DFT results

Calculations on the aqueous cleavage of the Zr-O bond of ZrF3-OZr(OH)3 (a cluster model of ZrO2) by F⁻ (3 further explicit waters, etchant at 1 mol/L, a path on which the metal first binds the new group) with ωB97M-V/SMD//B3LYP-D4 (remark: this method missed its lab check; the metal has fewer neighbors than in many solids, so may react far more easily than its film; the metal may hold too few waters; ωB97M-V's barriers on metals are below measured ones; forms with a further bridge, which can be much lower, were left out) yield a gas-phase electronic term ΔE‡_gas of the Gibbs energy of activation at 25 °C of 42.1 kJ/mol, a continuum solvation contribution to the Gibbs energy of activation at 25 °C of 21.5 kJ/mol, a ZPE contribution to ΔG‡ at 25 °C of 2.4 kJ/mol, a thermal enthalpy contribution to the Gibbs free energy of activation at 25 °C of -3.0 kJ/mol and an entropic contribution (−TΔS‡) to the Gibbs free energy of activation at 25 °C of 6.2 kJ/mol. Calculations on the isolated neutral Al–Ca diatomic system (lowest-energy state found, separate α and β spatial orbitals) with scalar-relativistic r²SCAN yield a net number of unpaired electrons at 0.15 Å of 3, a net number of unpaired electrons at 0.2 Å of 1, a net number of unpaired electrons at 0.25 Å of 1, a net number of unpaired electrons at 0.3 Å of 1, a net number of unpaired electrons at 0.35 Å of 1 and a net number of unpaired electrons at 0.4 Å of 1.